DFT results

We ran r2SCAN on Ag3Al (space group C2/m) and found that its DOS near E_F (about ±0.2 eV) is 0.259 states/eV per atom.